Calculated properties

LiTa₂NbO₈ in C2 by rev-vdW-DF2 (remark: doubtful: it includes the strain energy of another functional's geometry) => mixing enthalpy with respect to C2/c LiTa₃O₈ and C2/c LiNb₃O₈ -2.211 meV atom⁻¹